copper germanium telluride (#43), neutral Te vacancy (VTe) (site 3 of 3), 24-atom cell
functional: PBEsol+D3(BJ)
DOS within ~0.4 eV of EF: 0.370 states/eV per atom

Zr₅Pb₃ (#193)
functional: DFT (PBEsol)
DOS within ~0.4 eV of EF: 0.711 states/eV per atom

Sc₃CuO (#63), neutral Cu vacancy (VCu), 30-atom cell
functional: DFT (PBEsol)
DOS within ~0.4 eV of EF: 0.847 states/eV per atom

Zr4Ru (I4/m)
functional: N12
DOS within ~0.4 eV of EF: 1.133 states/eV per atom